## the reaction AlH2(CH2CHCH2)* → AlH(CH2CHCH2)* + H* on Al-terminated Ni2Al3(10-11)
optB88-vdW//rev-vdW-DF2 results
remark: this method puts whole depositions too far uphill
reaction energy (each species adsorbed separately): -0.28 eV

## the reaction CH3CH2OH* → CH2CH2OH* + H* on Ru(0001) precovered with 0.6 cymene per nm², 1.59 nm² cell, cymene: p-cymene
optB88-vdW//rev-vdW-DF2 results
remark: not checked against measurements
reaction energy (each species adsorbed separately): -0.02 eV